DFT results

Compound; Symmetry; System; Method; Remark; Result
K2SBr5Cl; I4mm; -; GGA-PBEsol; doubtful; hole eff. mass (directional harmonic avg.) 0.916 mₑ
In2GaAlO6; R-3; -; r²SCAN; -; average volume per atom 10 Å³ per atom
Rb2Li2STe; P4mm; -; PET-OMat-S (machine-learned potential); -; "elastic tensor component C44 10.81 GPa; Poisson's ratio (Voigt–Reuss–Hill average) 0.247; polycrystalline P-wave velocity 3.334 km/s; polycrystalline transverse sound velocity 1.933 km/s; Debye temperature derived from elastic moduli 209.2 K"
LaCu2Ga3; P6/mmm; -; HSE; -; DOS within ~0.4 eV of EF 0.258 states/eV per atom
Zr2HfMoC4; P2/m; -; r²SCAN; -; average volume per atom 12 Å³ per atom
Cs2InBiI6; R-3; substitutional tin on the bismuth site, on 1 of 4 sublattice sites; GGA-PBEsol; -; calculated HOMO-LUMO gap 0.000 eV
VMo2; -; (010) surface slab, ~11 Å slab cut parallel to the {110} planes of the cubic parent structure; r²SCAN; -; WF 4.6 eV
As4Se3O4; Amm2; -; DFT-LDA; -; DOS within ~0.4 eV of EF 0.095 states/eV per atom
BeZn4S3Te2; R3m; (11-20)-oriented surface, t_film = 3.9 Å; HSE12s; doubtful: it includes the strain energy of another functional's geometry; γ_surf 0.1 J/m^2
Y3GeC; Cmcm; (100) surface, 5.5 Å film; mBEEF; doubtful: it includes the strain energy of another functional's geometry; γ_surf 1.3 J/m^2
FeCo4Al3; P4/mmm; (110)-oriented surface, t_film = 4.0 Å; PBEsol+SOC; -; "DOS within ~0.2 eV of EF 1.249 states/eV per atom; max. atomic spin moment ms 2.693 μ_B; largest magnitude of the atomic orbital moment μL 0.087 μ_B"
CdHg3Se2Te2; R3m; (11-20)-oriented surface, t_film = 11.2 Å; HSE; -; EA 4.4 eV
In3BN4; P-43m; substitutional beryllium on the boron site, on 1 of 8 sublattice sites; GGA-PBEsol; -; DOS within ~0.4 eV of EF 0.251 states/eV per atom
HfMoPt4Si6; Pm; substitutional gallium on the silicon site (next to 2 Hf, 2 Mo and 2 Pt), on 1 of 12 sublattice sites; r²SCAN+D3(BJ); doubtful: it includes the strain energy of another functional's geometry; substitution energy E_sub 0.6 eV
CuAlF6; R-3; neutral Cu vacancy, 32-atom cell; RS-DDH; -; "calculated largest energy gap near the Fermi level 1.298 eV; calculated HOMO-LUMO gap 0.000 eV; net spin magnetisation per cell 9 μ_B; max. atomic spin moment ms 1.265 μ_B"
CoNiCu2; P3m1; (11-20) surface, 3.7 Å film; MACE-MPA-0 (machine-learned potential); -; γ_surf 2.0 J/m^2